monoclinic HfO2, niobium replacing hafnium paired with a vacancy on the oxygen sublattice, charge -1, spin 1, on the O site with 4 Hf at a mean 2.20 Å, about C1 symmetry, nucleus: Hf with 6 O at 2.00 to 2.27 Å, 3.28 Å from the atom with the most spin by r²SCAN on HSE06 geometries (remark: hardly checked against measurements for such a metal; the isotropic part lacks core polarization) → ¹⁷⁷Hf isotropic hyperfine parameter a_iso -12.5 MHz, ¹⁷⁷Hf anisotropic hyperfine parameter b (A∥ = a + 2b) -0.97 MHz